Simulation summary

Compound & Symmetry & Case & Theory & Theoretical band gap [eV] \\
\hline
GaBSb$_2$ & R3m & (11$\bar{2}$0) facet, 6.0 Å film & PBEsol & 0.00 \\
InGa$_5$P$_3$As$_3$ & P31m & (10$\bar{1}$0) facet, 12.0 Å film & HSE06@PBE & 1.87 \\
BaLa$_2$HfO$_6$ & - & (001) surface slab, about 9 Å thick (on the ordered crystal's own axes), with Bi for the outermost La & r²SCAN+rVV10 & 3.16 \\
HgPbS2 & P4/mmm & - & SCAN & 0.00 \\